First-principles data

We ran r2SCAN ΔSCF on r2SCAN+rVV10 geometries on a surface O atom (bonded to 2 Hf, and to C of the adsorbate; level with the adsorbate-free surface's top heavy atom) beside intact adsorbed HCOOH on bare (001) surface of monoclinic HfO<sub>2</sub> (coverage = 0.95/nm2) (remark: its lab check passed, but had no case like this; the surface is metastable, as it has a lower form; at best metastable, as a reacted form is lower; a bond of the surface opens) and found that its binding energy E<sub>b</sub> of the oxygen 1s level with respect to the vacuum level of the surface without adsorbates (calibrated to one measured line) is 537.48 eV, its XPS chemical shift of O 1s from the substrate component is 1.44 eV, its initial-state contribution to the substrate-referenced oxygen 1s binding-energy shift is 0.67 eV and its final-state contribution to the O 1s core-level shift relative to the substrate peak is 0.77 eV.